Calculated properties

formula & symmetry & system & method & shortest Si–Se bond length, q = +4 [Å] & shortest Si–Se bond length, q = +2 [Å] \\
\hline
rock-salt PbSe & Fm-3m & interstitial Si & r²SCAN+rVV10 & 2.28 & 2.30 \\